DFT results

Q: What does r2SCAN+rVV10 give for the (001) facet of monoclinic ZnAgLaAs2 [P2/m]?
A: The surface energy σ is 0.7 J/m^2.

Task: estimate the r²SCAN result for the (001) surface of LaHfPd6 [P4/mmm].
Answer: surface energy σ 1.4 J/m^2

Task: estimate the r²SCAN result for the (11-2) facet of triclinic Ti3MgLa2Ba2O12 [P1].
Answer: surface energy σ 1.2 J/m^2

Q: What does r2SCAN+rVV10 give for the (001) facet of monoclinic BaAs2 [Pc] (remark: may be polar)?
A: The surface energy σ is 0.7 J/m^2.

Task: estimate the r²SCAN result for the (10-1) facet of monoclinic BeGeSbP [Cc] (remark: may be polar).
Answer: surface energy σ 0.8 J/m^2

Task: estimate the r²SCAN result for the (10-11) facet of trigonal Sn2Ba [P-3m1].
Answer: surface energy σ 0.6 J/m^2

Task: estimate the r²SCAN result for the (11-24) facet of hexagonal PdPrSb [P63/mmc].
Answer: surface energy σ 1.0 J/m^2

Task: estimate the r²SCAN result for the (11-2) facet of triclinic Zr3MgLa2Sr2O12 [P1].
Answer: surface energy σ 1.3 J/m^2

Task: estimate the r²SCAN result for the (102) facet of orthorhombic Sc4O4TeS2 [Amm2] (remark: may be polar).
Answer: surface energy σ 0.6 J/m^2

Task: estimate the r2SCAN+rVV10 result for the (210) facet of luzonite-type In0.25Ga0.75P (remark: may be polar).
Answer: surface energy σ 1.2 J/m^2

Task: estimate the r²SCAN result for the (100) facet of monoclinic Pb2OSe [P21/m].
Answer: surface energy σ 0.2 J/m^2

Task: estimate the r²SCAN result for the (11-22) surface of La4MnOS6 [P63mc].
Answer: surface energy σ 0.8 J/m^2

Q: What does r²SCAN give for the (111) facet of cubic AlRuCo2 [Fm-3m]?
A: The surface energy σ is 2.6 J/m^2.

Task: estimate the r2SCAN+rVV10 result for the (01-15) surface of Ta3Pd2 [R-3m].
Answer: surface energy σ 2.2 J/m^2

Q: What does r²SCAN give for the (110) facet of tetragonal Ni6MnGe [P4/mmm]?
A: The surface energy σ is 2.2 J/m^2.

Task: estimate the r2SCAN+rVV10 result for the (100) facet of tetragonal GaSm2LiO [P4/mmm].
Answer: surface energy σ 1.3 J/m^2

Task: estimate the r²SCAN result for the (0001) surface of Ti5Ga3O [P63/mcm].
Answer: surface energy σ 1.9 J/m^2

Task: estimate the r2SCAN+rVV10 result for the (10-1) surface of Au2TeS2 [C2/m].
Answer: surface energy σ 0.3 J/m^2

Q: What does r²SCAN give for the (100) facet of orthorhombic Ga5Ni2Y [Immm] (NM calculation)?
A: The surface energy σ is 1.3 J/m^2.

Q: What does r²SCAN give for the (20-1) facet of monoclinic InMg16Sr2 [Cm]?
A: The surface energy σ is 0.7 J/m^2.

Q: What does r²SCAN give for the (20-25) facet of rhombohedral Mo2Nb3Ta2 [R-3m]?
A: The surface energy σ is 2.9 J/m^2.

Q: What does r2SCAN+rVV10 give for the (010) facet of monoclinic Cs2SiSe2S [C2/m]?
A: The surface energy σ is 0.2 J/m^2.

Task: estimate the r²SCAN result for the (111) facet of orthorhombic NiGe [Pnma] (NM calculation).
Answer: surface energy σ 1.4 J/m^2

Q: What does r²SCAN give for the (20-1) facet of monoclinic Cu2CoSc8 [C2/m]?
A: The surface energy σ is 1.4 J/m^2.